DFT results

Crystal; Symmetry; Case; Theory; Volume [Å³/atom]
zinc-blende BeSe; F-43m; -; r2SCAN; 17
Be4Se3O; P-43m; -; r2SCAN+D4; 14
tetragonal B4P2BiSb; P-4m2, no. 115; -; PBEsol; 15
rhombohedral ordered Cd0.25Zn0.75S; R3m, no. 160; at 1.5 GPa; Stillinger-Weber (force field); 21